Simulation summary

Calculations on an O atom (bonded to 3 In and 1 Ga; 2.59 Å from the defect) (the lower in coupling of 2 such) at an O vacancy holding two H (charge 0; as two H on metals; the missing O was bonded to 1 In and 2 Ga; nearest metals Ga at 1.9 Å, Ga at 2.0 Å, In at 2.5 Å, In at 3.1 Å and In at 3.3 Å) in amorphous In-Ga mixed oxide with a molar In-to-Ga ratio of 2:1 with LAK on r2SCAN geometries (remark: such values missed their lab check; a learned potential made the glass) yield a quadrupole coupling C_Q of ¹⁷O of -2.99 MHz. With r2SCAN, we obtain for an O atom (bonded to 3 Ga; 3.37 Å from the defect) at an O vacancy (charge 0; the missing O was bonded to 3 Ga; nearest metals Ga at 1.5 Å, Ga at 2.0 Å, Ga at 2.1 Å, In at 3.5 Å and Ga at 3.7 Å) in amorphous In-Ga oxide (In:Ga = 1:5) (remark: such values missed their lab check; a learned potential made the glass) a quadrupole coupling C_Q of ¹⁷O of 6.20 MHz and a field-gradient asymmetry η of 0.53. With LAK on r2SCAN geometries, we obtain for an O atom (bonded to 1 In, 1 Ga and 1 Zn; 2.50 Å from the defect) at an O vacancy (charge +2; the missing O was bonded to 1 In, 1 Ga and 1 Zn; nearest metals In at 2.1 Å, Ga at 2.4 Å, Zn at 2.7 Å, Ga at 3.6 Å and Ga at 3.7 Å) in amorphous InGaZnO4 (cooled at 3 K/ps) (remark: such values missed their lab check; a learned potential made the glass; includes a lasting rearrangement of the glass) a quadrupole coupling C_Q of ¹⁷O of 4.67 MHz. With r2SCAN, we obtain for an O atom (bonded to 3 Ga; 2.18 Å from the defect) at an O vacancy holding two H (charge +2; as one H on metal and a hydroxyl; the missing O was bonded to 3 Ga; nearest metals Ga at 1.8 Å, Ga at 2.3 Å, Ga at 2.7 Å, Ga at 3.0 Å and Ga at 3.0 Å) in amorphous In-Ga mixed oxide with a molar In-to-Ga ratio of 1:2 (remark: such values missed their lab check; a learned potential made the glass) a quadrupole coupling C_Q of ¹⁷O of 4.27 MHz and a field-gradient asymmetry η of 0.29. With HSE06 on r2SCAN geometries, we obtain for an O atom (neighbours Zn at 1.91 Å (which has 4 O), Zn at 1.93 Å (4 O), Zn at 1.93 Å (4 O), Zn at 2.46 Å (5 O); 3.02 Å from the defect) at interstitial H (charge -1; as H on metal; nearest metals Zn at 1.6 Å, Zn at 1.7 Å, Zn at 2.8 Å, Zn at 3.1 Å and Zn at 3.2 Å) in amorphous In-Zn mixed oxide with a molar In-to-Zn ratio of 1:3 (remark: such values missed their lab check; a learned potential made the glass; usually not the lowest form at this charge; includes a lasting rearrangement of the glass) a quadrupole coupling C_Q of ¹⁷O of 2.03 MHz and a field-gradient asymmetry η of 0.81. With LAK on r2SCAN geometries, we obtain for an O atom (bonded to 1 In and 2 Zn; 2.98 Å from the defect) at an O vacancy holding one H (charge -1; as H on metal; the missing O was bonded to 1 In and 3 Zn; nearest metals Zn at 2.0 Å, Zn at 2.2 Å, In at 2.2 Å, Zn at 2.4 Å and Zn at 3.2 Å) in non-crystalline In–Ga–Zn oxide with [In]:[Ga]:[Zn] = 2:1:3 (remark: such values missed their lab check; a learned potential made the glass; it may ionize in a larger cell; metals trap two of the electrons, and in HSE06 such forms are almost never as stable as charge +1; the sign means little, as η is near 1) a quadrupole coupling C_Q of ¹⁷O of -3.30 MHz. With LAK on r2SCAN geometries, we obtain for an O atom (bonded to 3 Ga; 3.74 Å from the defect) at interstitial H (charge -1; as a hydroxyl; nearest metals Ga at 2.3 Å, Ga at 2.4 Å, Ga at 2.4 Å, Zn at 2.7 Å and Ga at 3.1 Å) in amorphous Ga-Zn mixed oxide with a molar Ga-to-Zn ratio of 5:1 (remark: such values missed their lab check; a learned potential made the glass; metals trap two of the electrons; includes a lasting rearrangement of the glass) a quadrupole coupling C_Q of ¹⁷O of 5.89 MHz. With r2SCAN, we obtain for an O atom (bonded to 2 Ga and 1 Zn; 2.81 Å from the defect) at an O vacancy (charge +2; the missing O was bonded to 2 Ga and 1 Zn; nearest metals Ga at 2.0 Å, Ga at 2.1 Å, Zn at 2.1 Å, Ga at 2.2 Å and Ga at 3.2 Å) in amorphous Ga-Zn mixed oxide with a molar Ga-to-Zn ratio of 1:1 (remark: such values missed their lab check; a learned potential made the glass; includes a lasting rearrangement of the glass) a quadrupole coupling C_Q of ¹⁷O of 5.19 MHz and a field-gradient asymmetry η of 0.81. With r2SCAN with semicore states, we obtain for an O atom (bonded to 1 Ga and 2 Zn at 1.88 to 1.95 Å) in amorphous Ga-Zn oxide (Ga:Zn = 1:5) (defect-free, quenched sample 5) (remark: such values missed their lab check; a learned potential made the glass) a quadrupole coupling C_Q of ¹⁷O of 4.63 MHz. Calculations on an O atom (bonded to 3 In and 1 Ga; 3.21 Å from the defect) at an O vacancy holding one H (charge -1; as H on metal; the missing O was bonded to 4 In; nearest metals In at 2.0 Å, In at 2.1 Å, In at 2.3 Å, In at 2.4 Å and In at 3.8 Å) in amorphous In-Ga mixed oxide with a molar In-to-Ga ratio of 1:1 with r2SCAN (remark: such values missed their lab check; a learned potential made the glass; it may ionize in a larger cell; metals trap two of the electrons, and in HSE06 such forms are almost never as stable as charge +1) yield a quadrupole coupling C_Q of ¹⁷O of 3.14 MHz and a field-gradient asymmetry η of 0.25. With LAK on r2SCAN geometries, we obtain for an O atom (bonded to 1 In and 3 Ga; to 1 In and 2 Ga without the defect; 2.41 Å from the defect) at interstitial H (charge -1; as H on metal; nearest metals Ga at 1.6 Å, Ga at 1.6 Å, Ga at 2.5 Å, Ga at 3.1 Å and Ga at 3.3 Å) in non-crystalline In–Ga–Zn oxide with [In]:[Ga]:[Zn] = 1:4:1 (remark: such values missed their lab check; a learned potential made the glass; usually not the lowest form at this charge; includes a lasting rearrangement of the glass) a quadrupole coupling C_Q of ¹⁷O of 2.83 MHz. Calculations on an O atom (bonded to 3 Ga; 3.96 Å from the defect) at an O vacancy (charge +2; the missing O was bonded to 3 Ga; nearest metals Ga at 1.6 Å, Ga at 2.1 Å, Ga at 2.2 Å, Ga at 3.1 Å and Ga at 3.3 Å) in amorphous Ga2O3 (a-Ga2O3) with r2SCAN (remark: such values missed their lab check; a learned potential made the glass; includes a lasting rearrangement of the glass) yield a quadrupole coupling C_Q of ¹⁷O of -5.50 MHz and a field-gradient asymmetry η of 0.81. With LAK on r2SCAN geometries, we obtain for an O atom (bonded to 2 Ga and 1 Zn at 1.83 to 1.93 Å) in non-crystalline In–Ga–Zn oxide with [In]:[Ga]:[Zn] = 1:3:6 (defect-free, quenched sample 5) (remark: such values missed their lab check; a learned potential made the glass) a quadrupole coupling C_Q of ¹⁷O of 4.43 MHz. Calculations on an O atom (bonded to 2 Ga and 1 Zn; 3.45 Å from the defect) at interstitial H (charge +1; as a hydroxyl; nearest metals Zn at 2.5 Å, Ga at 2.5 Å, Zn at 2.6 Å, Zn at 2.9 Å and Zn at 3.1 Å) in amorphous Ga-Zn mixed oxide with a molar Ga-to-Zn ratio of 1:2 with LAK on r2SCAN geometries (remark: such values missed their lab check; a learned potential made the glass) yield a quadrupole coupling C_Q of ¹⁷O of 4.51 MHz. Calculations on an O atom (bonded to 2 In and 1 Zn; 2.35 Å from the defect) at an O vacancy holding one H (charge -1; as H on metal; the missing O was bonded to 2 In and 2 Zn; nearest metals Zn at 1.7 Å, In at 2.2 Å, Zn at 2.3 Å, In at 2.6 Å and Zn at 3.7 Å) in non-crystalline In–Ga–Zn oxide with [In]:[Ga]:[Zn] = 3:1:1 with LAK on r2SCAN geometries (remark: such values missed their lab check; a learned potential made the glass; it may ionize in a larger cell; metals trap two of the electrons, and in HSE06 such forms are almost never as stable as charge +1) yield a quadrupole coupling C_Q of ¹⁷O of 4.96 MHz. Calculations on an O atom (bonded to 4 Zn; 3.96 Å from the defect) at an O vacancy (charge +2; the missing O was bonded to 3 Zn; nearest metals Zn at 2.1 Å, Zn at 2.2 Å, Zn at 2.8 Å, Zn at 2.8 Å and Zn at 3.2 Å) in amorphous In-Zn mixed oxide with a molar In-to-Zn ratio of 1:2 with LAK on r2SCAN geometries (remark: such values missed their lab check; a learned potential made the glass) yield a quadrupole coupling C_Q of ¹⁷O of 1.46 MHz.